alpha-cristobalite GeO₂, germanium-site silver (Ag_Ge), 1 in 8 by TM (remark: doubtful: it includes the strain energy of another functional's geometry) → ΔE_sub 7.71 eV
MoNb₂TaGe₈ [Pm, monoclinic], neutral tantalum self-interstitial (Taᵢ), 24-atom cell by DFT-HSE06 → density of states within about 0.4 eV of the Fermi energy 0.165 states/eV per atom
ZrHf₂S₂Se₄, neutral hafnium monovacancy (V_Hf) in a sheet, 27-atom cell by TASK (remark: doubtful: the cell, or its vacuum, may be too small for this result) → ionisation energy 6.34 eV
Pd3Sb2S2 [I213], neutral Sb-on-S antisite, 28-atom cell by DFT-HSE06 → density of states within about 0.4 eV of the Fermi energy 0.263 states/eV per atom
CoSn2 [I4/mcm], (101) surface, 6.1 Å film by vdW-DF-C09 (remark: doubtful: it includes the strain energy of another functional's geometry) → specific surface energy 1.15 J m-2
LaNiCu11 [P-1], neutral Cu vacancy (next to 8 Cu and 2 Ni), 26-atom cell by DFT-HSE06 → density of states within about 0.4 eV of the Fermi energy 0.281 states/eV per atom
CuYGdO₄ [Cmcm, orthorhombic] by DFT-PBEsol → calculated density 7.216 g/cm3, mean distance to the closest neighbouring atom 2.099 Å, lattice constant a 5.428 Å, length of lattice vector b 11.68 Å, c-axis lattice parameter 5.428 Å, mean Gd–neighbor distance (4 nearest neighbors) 2.257 Å
Co₃Fe [R3̄m, rhombohedral], neutral cobalt monovacancy (V_Co) (next to 12 Co), 36-atom cell by DFT-PBEsol → density of states within about 0.4 eV of the Fermi energy 1.257 states/eV per atom, spin polarization near the Fermi level -39.57 %, net spin magnetic moment per cell 62.96 Bohr magnetons, highest spin magnetic moment among all atomic sites 2.254 Bohr magnetons
IrWO5 [Amm2], N substituting for O (next to 2 Ir and 1 W), 1 in 20 by DFT-r2SCAN → density of states within about 0.4 eV of the Fermi energy 0.254 states/eV per atom
Y₃La₃P₂As₄ [C2, monoclinic] by r²SCAN-L (remark: doubtful: it includes the strain energy of another functional's geometry) → mixing energy relative to La₃PAs₂ and Y₃PAs₂ in the Immm structure 24.45 meV/atom
NbAlC [P4/nmm], neutral C vacancy, 48-atom cell by DFT-r2SCAN → average outward displacement of the defect's nearest neighbors 0.126 Å, displacement d_max of the most displaced host atom 0.449 Å
In₂SeS [P6₃mc, hexagonal] by r²SCAN+D3(BJ) → hole effective mass (harmonic mean over directions) 0.283 m_e
TaBa₅N₄F₂ [Cm, monoclinic] by DFT-r2SCAN → density of states within about 0.4 eV of the Fermi energy 0.199 states/eV per atom
Al₃ScN₄ [Amm2, orthorhombic], nitrogen-site carbon (C_N) (next to 4 Al), 1 in 32 by DFT-PBEsol → net spin magnetic moment per cell 1 Bohr magnetons, highest spin magnetic moment among all atomic sites 0.399 Bohr magnetons
(101̄0) CoScCs₂Br₆ surface [P3̄m1, trigonal], 6.6 Å film by DFT-PBEsol → specific surface energy 0.10 J m-2
Ba3RuCu2O9 [P-3m1], neutral O vacancy (next to 1 Cu and 1 Ru), 30-atom cell, from the pure elements by DFT-r2SCAN (remark: doubtful: the cells may be in different spin or electronic states, so their differences needn't come from the stated change) → E_form 0.91 eV